First-principles data

| Formula | Symmetry | Case | Theory | Atomic volume [Å³/atom] |
|---|---|---|---|---|
| K2I2BrCl | P1 | - | HISS | 40.4 |
| SbAsTe$_2$Se | Cm | - | rVV10 | 30.9 |
| BeMg$_3$SeTe$_3$ | Pmm2 | - | r2SCAN-L | 28.6 |
| Sr$_2$SiS$_4$ | Ama2 | - | DFT-PBEsol | 24.4 |
| Nb$_4$CN | P-3m1 | - | DFT-r2SCAN | 13.9 |
| HgZnAu$_4$Cd$_2$Ba$_2$ | C222 | - | DFT-HSE06 | 25.7 |
| Zn$_3$MgSe$_3$Te | P3m1 | - | DFT-HSE06 | 25.4 |
| HfTi2Cr | Immm | - | DFT-HSE06 | 16.9 |
| BiSrRb | P4/nmm | - | vdW-DF2 | 50.3 |
| RhRuCaP$_2$ | I-4m2 | - | LAK | 16.1 |
| HgCd3O4 | Pmmm | +3% uniaxial strain along [010] | PET-OMat-S (machine-learned potential) | 14.1 |
| RhNaRb$_2$I$_4$Br$_2$ | C2/m | 1 GPa | AM05 | 35.8 |
| Ti4CuC2Sb | P-6m2 | - | vdW-DF2 | 15.0 |
| ordered GaP$_{0.5}$Sb$_{0.5}$ | P3m1 | uniaxial [1-100] strain of -1% | DFT-PBEsol | 24.0 |
| AgZnInS3 | Cm | - | r2SCANh | 22.8 |
| Al$_3$Ga$_2$P$_2$As$_3$ | R3m | - | rSCAN | 21.8 |